{"compound": "TiNbCo6", "space_group": "P4/mmm", "method": "DFT (LDA)", "cell volume per atom [Å³/atom]": 10.9}
{"compound": "CdMg3SeTe3", "space_group": "P4/mmm", "method": "DFT-PBEsol", "formation energy from the elements [eV per atom]": -0.73}
{"compound": "SiC (silicon carbide)", "space_group": "P6_3/mmc", "method": "DFT (LDA)", "electronic density of states near the Fermi level (within about 0.2 eV) [states/eV per atom]": 0.108, "total energy with respect to the P63mc structure (form 1) [meV/atom]": 725.1}
{"compound": "Co3Ni3Sb2", "space_group": "P4mm", "system": "uniaxial strain ε = +1% along [100]", "method": "DFT-PBEsol", "electronic density of states near the Fermi level (within about 0.2 eV) [states/eV per atom]": 0.757, "spin polarization near EF [%]": -22.63, "maximum spin magnetic moment on a single atom [μ_B]": 0.555, "ΔE vs. the undeformed cell [meV/atom]": 0.848, "uniaxial stress σ (positive in tension) [GPa]": 2.218}